First-principles data

r2SCAN+rVV10 run on CoCr₃ (Pm3̄n) finished: density of states N(E) averaged over approximately EF ± 0.4 eV = 0.899 states/eV per atom, DOS spin polarization near EF = 4.71 %, highest spin magnetic moment among all atomic sites = 1.449 μB
hybrid DFT (HSE06) run on MnYSi (Pnma), neutral Si antisite on the Mn site (SiMn), 24-atom simulation cell finished: density of states N(E) averaged over approximately EF ± 0.4 eV = 0.440 states/eV per atom, DOS spin polarization near EF = -7.44 %, total magnetic moment per cell = 3.063 μB, highest spin magnetic moment among all atomic sites = 4.126 μB
HSE06+D3(BJ) run on PtZr₂HfTe₈ (P3m1), Sb atom occupying a Te lattice site (SbTe) (site 3 of 8), 1 in every 32 substituted finished: density of states N(E) averaged over approximately EF ± 0.4 eV = 0.195 states/eV per atom
r2SCAN+rVV10 run on Ni₄Pt₂FeMn (Pmm2), Pb atom occupying a Pt lattice site (PbPt) (next to 4 Mn, 6 Ni and 2 Pt), 1 in every 8 substituted finished: density of states N(E) averaged over approximately EF ± 0.4 eV = 0.483 states/eV per atom, DOS spin polarization near EF = -37.42 %, highest spin magnetic moment among all atomic sites = 3.921 μB
DFT (r2SCAN) run on ordered Ge₀.₅Si₅.₅C (Cm), neutral Si antisite on the C site (SiC) (site 2 of 2), 28-atom simulation cell finished: density of states N(E) averaged over approximately EF ± 0.4 eV = 0.040 states/eV per atom
hybrid DFT (HSE06) run on W₃Ta₂Ti (P4/mmm), Mo atom occupying a Ta lattice site (MoTa), 1 in every 8 substituted finished: density of states N(E) averaged over approximately EF ± 0.4 eV = 0.828 states/eV per atom
BEEF-vdW run on MoCrPt14 (P4/mmm), neutral Cr-on-Pt antisite (site 3 of 5), 32-atom cell finished: density of states N(E) averaged over approximately EF ± 0.4 eV = 1.117 states/eV per atom, DOS spin polarization near EF = 21.15 %, total magnetic moment per cell = 6.704 μB, highest spin magnetic moment among all atomic sites = 2.718 μB
hybrid DFT (HSE06) run on TiTa₂C₃ (P3̄m1), Si atom occupying a C lattice site (SiC) (site 4 of 4), 1 in every 24 substituted finished: density of states N(E) averaged over approximately EF ± 0.4 eV = 0.237 states/eV per atom